{"compound": "phenacite-type Ge3N4", "system": "under biaxial strain of -3.6% in the (0001) plane", "method": "WC", "ΔE vs. the undeformed cell [meV per atom]": 39.30, "mean in-plane stress (negative in compression) [GPa]": -14.38}
{"compound": "CuGeP2", "space_group": "I-42d", "method": "PET-OMat-S (machine-learned potential)", "ΔE_f [eV/atom]": -0.1}
{"compound": "RuNiSnSi", "space_group": "Pmn21", "system": "under biaxial strain of +2.4% in the (100) plane", "method": "PET-MAD-S 1.6 (machine-learned potential)", "cell volume per atom [A^3/atom]": 16}
{"compound": "TaRu3", "space_group": "P63/mmc", "method": "GGA-PBE", "theoretical energy band gap [eV]": 0.0}